DFT results

1. Eu$_{3}$Al$_{2}$P$_{4}$ [C2/c]: r2SCAN log moment slope with log volume 0.00, hydrostatic bulk modulus 56.8 GPa
2. NaNpBr$_{4}$ [Imma]: HSE06 calculated least direct gap 3.13 eV
3. NiAs-type CrSb [P63/mmc]: r2SCAN mean interband ε2 from 800 to 2500 nm 21
4. Na2GaCrF8 [Cmmm]: r2SCAN+U Curie Weiss temperature -0.076 K